Simulation summary

formula & space group & case & theory & remark & result \\
\hline
first transition state in the aqueous cleavage of the Al-N bond of Al(OH)2(H2O)-NHAl(OH)2(H2O) (a cluster model of AlN) by H2O2 (keeping its O-O bond) & - & 3 further explicit waters, etchant at 1 mol/L, a path on which the metal first binds the new group; at this point: Al-O forms and 2 H transfers & B3LYP-D4/C-PCM & - & Al-N distance (bond to the leaving group) 1.934 Å; magnitude of the imaginary frequency 1054 cm-1; Al-O distance (forming bond) 2.027 Å; angle between the forming bond and the bond to the leaving group 85 degrees \\
amorphous phase of In-Ga-Zn-O with 5:1:6 cation stoichiometry & - & O atom (bonded to 2 In, 1 Ga and 1 Zn; 2.88 Å from the defect) at an O vacancy holding one H (charge +1; as H on metal; the missing O was bonded to 3 In; nearest metals In at 2.1 Å, In at 2.3 Å, In at 2.5 Å, Zn at 3.4 Å and In at 3.5 Å) & HSE06 on r2SCAN geometries & such values missed their lab check; a learned potential made the glass & quadrupole coupling C_Q of ¹⁷O 3.77 MHz \\
chlorinated α-Al2O3(0001), with 5.1 terminal Cl and 5.1 bridging OH per nm² & - & surface Al atom (bonded to 3 O and 2 Cl; 1.9 Å below the adsorbate-free surface's top heavy atom) beside the adsorbed product of the step O-H* + Zr(NMe2)4 → O-Zr(NMe2)3* + HNMe2, coverage 0.73 per nm² & HSE06 ΔSCF on r2SCAN+rVV10 geometries & its lab check passed, but had no case like this; the product may have lower forms & core-level Al 2p3/2 binding-energy shift (relative to the substrate's own line) 0.09 eV \\
molybdenite (MoS$_{2}$) & P6$_{3}$/mmc & complex of sulfur-site chlorine and sulfur-site oxygen, 2H polytype, at the measured lattice, charge 0, Cs symmetry, local vibrational mode: the 3rd highest of 3 & HSE06 & may lie within the host's longitudinal optical band & harmonic wavenumber 504 cm-1 \\